Simulation summary

## added Ru atom in hydrogenated amorphous silicon carbide with 42% H (SiC:H), charge state q = -1, lowest-energy site per supercell, averaged over supercells
DFT (r2SCAN) results
remark: the glass is a bond-switching model
net spin moment: 1 μB

## polar o-phase (Pca21) HfO2 (101) film with 8 layers of metal ions and vacuum on both sides, polar axis [001], adsorbates: F⁻ (positive face) and H⁺ (negative face), 1 each per 36 Å²
r2SCAN+rVV10 results
remark: the same calculation in HSE06 missed its lab check; sensitive to the arrangement of H; the k-mesh can miss a band edge
ionisation energy (from the bulk band edge, polarization's positive face): 7.05 eV
ionisation energy (from the bulk band edge, polarization's negative face): 6.17 eV

## the reaction Al(CH3CH(CH2)CH3)2(Me-amd)* → Al(CH3CH(CH2)CH3)(Me-amd)* + CH3CH(CH2)CH3* on Al/Ni-terminated NiAl(110), Me-amd: N,N'-dimethylacetamidinate
r2SCAN+rVV10//rev-vdW-DF2 results
remark: this method puts whole depositions too far uphill
reaction energy (each species adsorbed separately): -0.27 eV

## a-In-Zn-O (cation ratio In:Zn = 1:3), O atom (neighbours Zn at 2.03 Å (which has 4 O), In at 2.11 Å (5 O), Zn at 2.12 Å (4 O), Zn at 2.18 Å (5 O); 2.48 Å from the defect) at interstitial H (charge 0; as H on metal; nearest metals Zn at 1.9 Å, Zn at 2.2 Å, Zn at 2.7 Å, Zn at 2.7 Å and Zn at 2.9 Å)
LAK on r2SCAN geometries results
remark: a learned potential made the glass; this form is never the stable one in HSE06
isotropic ¹⁷O hyperfine coupling: -27.1 MHz
principal ¹⁷O hyperfine value (smallest in size): -15.2 MHz
principal ¹⁷O hyperfine value (middle in size): -15.6 MHz
principal ¹⁷O hyperfine value (largest in size): -50.4 MHz

## In-doped anatase TiO2 with 2 In on the Ti sublattice and 2 H at interstitial sites per 8 f.u., space group P1, lowest-energy configuration sampled, fully relaxed at zero pressure, a ≤ b in the parent anatase frame, single domain, strain held fixed, 0 K
DFT (LDA) results
remark: the same calculation in r2SCAN+rVV10 missed its lab check
permittivity between fields of ±1 MV/cm (along b): 48.5
polarization induced by 1 MV/cm (along b, in the stiffer sense): 4.17 μC/cm²
energy density stored at 1 MV/cm (along b, in the stiffer sense): 2.06 J/cm³
polarization induced by 1 MV/cm (along b, in the softer sense): 4.23 μC/cm²
energy density stored at 1 MV/cm (along b, in the softer sense): 2.09 J/cm³

## gas-phase reaction Co(dmamp)3 → Co(dmamp)2 + dmamp, dmamp: 1-dimethylamino-2-methyl-2-propoxo
PBE0-D3(BJ) results
remark: not checked against measurements; a ground state's spin is unsure
bond dissociation enthalpy at 298 K: 153.1 kJ/mol
reaction entropy at 298 K and 1 bar: 191 J/(mol K)

## alpha-quartz SiO2 (space group P3221, no. 154), N–vacancy defect pair (NO–VO), charge -1, atom: O with 2 Si at 1.61 to 1.67 Å, 2.5 Å from the defect
DFT (r2SCAN) results
Bader charge of O (ground state): -1.62 e
change in the Bader charge of O (from the perfect crystal): 0.00 e

## bulk SnF4 (space group I4/mmm), etch reaction SnF4(s) + Hhfac(g) → SnF3(hfac)(g) + HF(g)
ωB97M-V//r2SCAN+rVV10 results
remark: only r2SCAN+rVV10 has a lab check's verdict
overall reaction energy per atom removed: 1.76 eV